Within DFT-r2SCAN, S on O's site next to a vacancy of O in monoclinic HfO2 (P21/c) (charge +2, on the O site with 3 Hf at 2.04 to 2.14 Å) is found to have a Bader atomic charge at a single Hf site (distance to defect centre: 2.0 Å) of 2.53 e, a Bader atomic charge at a single O site (distance to defect centre: 2.5 Å) of -1.30 e, a Bader atomic charge at a single O site (distance to defect centre: 2.6 Å) of -1.36 e, an average Bader charge of 3 Hf atoms 2.7 Å from the defect center of 2.59 e, a Bader atomic charge at a single O site (distance to defect centre: 2.8 Å) of -1.33 e and a Bader atomic charge at a single O site (distance to defect centre: 3.0 Å) of -1.37 e.